Computed values

Al2Cu (space group P-3m1), Mn substituting for Cu, 1 in 9 by r2SCAN → substitution energy E_sub 0.1 eV
wakefieldite (yttrium orthovanadate), Hf substituting for vanadium, 1 in 6 by PBEsol → substitution energy E_sub 1.6 eV
ScGaN2 (space group R-3m), O substituting for N, 1 in 14 by PBE → substitution energy E_sub -2.2 eV
IrCuAl2 (space group Cmme), In substituting for Al (12-fold site), under +1.2% of biaxial strain in the (010) plane (on the ordered crystal's own axes), 1 in 16 by PBEsol → substitution energy E_sub 1.7 eV
Ga3Al3As2Sb4 (space group P1), Si substituting for Sb (site 2 of 4), 1 in 8 by LDA (remark: doubtful: it includes the strain energy of another functional's geometry) → substitution energy E_sub 0.7 eV
HfZrSi2O8 (space group I-4m2), Bi substituting for Si (site 1 of 2), 1 in 6 by PBE (remark: doubtful) → substitution energy E_sub 8.8 eV
zinc-blende CdSe (space group F-43m), Zn substituting for Cd, 1 in 16 by PET-OMat-S (machine-learned potential) → substitution energy E_sub -0.1 eV
MgZn5O6 (space group Cm), Cu substituting for Zn (site 5 of 5), 1 in 15 by MACE-MPA-0 (machine-learned potential) → substitution energy E_sub 2.2 eV
CsCl-type ScAg, Au substituting for Ag, 1 in 16 by r2SCAN → substitution energy E_sub -1.3 eV
Co3NiSi8 (space group Pmmm), Pt substituting for Co (site 2 of 2), 1 in 6 by LDA → substitution energy E_sub 0.4 eV
AuGa2 (space group Fm-3m), Sn substituting for Ga, 1 in 16 by r2SCAN → substitution energy E_sub 0.3 eV
LaAu (space group Cmcm), Y substituting for La, 1 in 12 by r2SCAN → substitution energy E_sub 0.0 eV